Calculated properties

NaBaLaBr6 (space group P3), +1% biaxial strain in the (0001) plane, other dimensions held | PBEsol | energy relative to the unstrained cell 1.127 meV/atom | mean in-plane stress, positive in tension 0.634 GPa
HfTiTa2Si4 (space group Pmmm), on the lattice of HfTiV2Si4 | rMS-RPBEl | density of states within about 0.2 eV of the Fermi level 0.454 states/eV per atom
ZnPt$_4$Ni$_2$Pd$_2$ (space group Imm2) | PET-OMat-S (machine-learned potential) (remark: without LO-TO splitting) | highest zone-center phonon frequency 219 cm-1
ordered InAs$_{0.2}$Sb$_{0.8}$ (space group R3m), +3% (0001) biaxial strain | PBEsol | volume 35 Å³/atom
TiW$_2$Al$_5$ (space group P4/mmm), uniaxial ε_[110] = +1%, ε$_⊥$ = 0 | EAM (force field) | energy relative to the unstrained cell 0.919 meV/atom | uniaxial stress, positive in tension 1.674 GPa
C$_4$O$_6$ (space group P2$_1$/c) | MGGAC | mean electron effective mass 0.76 m_e
MgBe$_3$SeTe$_3$ (space group R3m) | SG4 | hole mass (harmonic mean over directions) 0.357 m_e
W$_3$Se$_3$S$_2$Te (space group Cm), +6.75% shear deformation between [100] and [010] | PBEsol | hole mass (harmonic mean over directions) 0.901 m_e
C$_{11}$H$_{20}$N$_2$O$_3$ (space group P1), pressurized to 2 GPa | r2SCAN+D3(BJ) | longest distance from H to its first shell of neighbours 1.095 Å | change in volume -9.964 %
Li$_2$MgSi (space group F$\bar{4}$3m) | PBEsol0 | calculated band gap 1.2 eV
VTaS$_4$ (space group P2$_1$2$_1$2) | r2SCAN+SOC (remark: doubtful: it includes the strain energy of another functional's geometry) | energy relative to the P2/c order -0.565 meV/atom
Mg$_5$Pd$_4$Pt (space group P4/mmm) | rMGGAC (remark: doubtful) | density of states within about 0.2 eV of the Fermi level 0.268 states/eV per atom